CaRhIn (No. 62) was studied in MACE-MPA-0 (machine-learned potential), where its incompressibility equals 64 GPa.
YAg5 (No. 12) was studied in SevenNet-0 (machine-learned potential), where its incompressibility equals 73 GPa.
Within PET-OMat-S (machine-learned potential), Co5WSi4 (No. 123) is found to have an incompressibility of 217 GPa.
Within PET-OMat-S (machine-learned potential), Sn2PbCdSe4 (No. 65) is found to have an incompressibility of 50 GPa.
Within rVV10, C3HClO3 (No. 14) is found to have an incompressibility of 11 GPa.
Within PBEsol, K2Al2S3Te (No. 5) is found to have an incompressibility of 29 GPa.
Y2V2CSi2 (No. 12) was studied in PET-OMat-S (machine-learned potential), where its incompressibility equals 121 GPa.
Mg4ZnSeTe4 (No. 8) was studied in r2SCAN, where its incompressibility equals 42 GPa.
Within HSE06, HgScAu (No. 189) is found to have an incompressibility of 100 GPa.
LaRhSiP (No. 129) was studied in r2SCAN, where its incompressibility equals 106 GPa.
Sc3AlO (Pm-3m) was studied in LDA, where its incompressibility equals 117 GPa.
Within PBEsol, TaPt6Sn (P4/mmm) (on the lattice of TaPt6Ga) is found to have an incompressibility of 313 GPa.
Within PET-MAD-S 1.6 (machine-learned potential), Mg2Pb2P3As (No. 5) is found to have an incompressibility of 53 GPa.
ZnAl2GeO6 (P-3m1) was studied in rev-vdW-DF2, where its incompressibility equals 85 GPa.
SrPbGe2O6 (Fm-3m) was studied in MACE-MPA-0 (machine-learned potential), where its incompressibility equals 169 GPa.
Within SevenNet-l3i5 (machine-learned potential), BaSrCa2S8 (No. 89) is found to have an incompressibility of 42 GPa.